Calculated properties

Crystal  Space group  Functional  Hill shear modulus [GPa]  Polycrystalline Young's modulus (Hill) [GPa]  Elastic constant C11 [GPa]  Elastic constant C12 [GPa]  Elastic constant C13 [GPa]  Elastic constant C33 [GPa]
rhombohedral PdNiCu2  R-3m, #166  EAM (force field)  41.58  113.1  206.9  106.3  88.05  235.3